Simulation summary

Formula, Symmetry, Case, Method, Remark, Result
TiHf3P4(11-20), "P3m1, no. 156", 3.6 Å slab, rev-vdW-DF2, -, density of states within about 0.2 eV of the Fermi energy 0.454 states/eV per atom
Ti6N5(110), "C2/m, no. 12", 12.8 Å slab, r²SCAN, -, work function φ 3.29 eV
La4Ge3, "I-43d, no. 220", "neutral V(La), calculated in a cell of 28 atoms", r²SCAN, doubtful, density of states within about 0.4 eV of the Fermi energy 0.640 states/eV per atom
Na5HCl4, "R-3m, no. 166", -, PET-OMat-S+D3(BJ) (machine-learned potential), -, volume per atom 20.3 A^3/atom
LaH2I, "R-3m, no. 166", "two-dimensional crystal, 1L", r²SCAN+D3(BJ), -, E_form -1.19 eV/atom
β-dichromium nitride, "P-31m, no. 162", "W(Cr), site fraction 1/18", PBEsol, -, substitution energy E_sub 0.68 eV
La3RhIn3Sn2, P-62m, -, PBEsol, -, volume per atom 25.8 A^3/atom
gadolinium(III) oxide, -, "slab model of the (0001) surface, about 12 Å thick, with sulfur in place of the outermost oxygen", PBEsol, -, EA 5.58 eV
W6Mo, Fmmm, -, EAM (force field), -, compression modulus 305 GPa
In4CuPd, "I422, no. 97", "Au(Pd), 25% Au-doped", HISS, -, density of states within about 0.4 eV of the Fermi energy 0.320 states/eV per atom
RuSn, Pm-3m, "(110) surface, 18.1 Å film", r²SCAN, doubtful, work function φ 4.65 eV
VHfO4, "Pmmm, no. 47", -, r²SCAN, -, lattice constant a 3.115 angstrom; b-axis lattice constant 6.554 angstrom; cell parameter along the c axis 6.620 angstrom; mass per unit volume 7.211 g/cm³; average nearest-neighbor distance ⟨d_NN⟩ 1.972 angstrom; shortest interatomic distance d_min 1.899 angstrom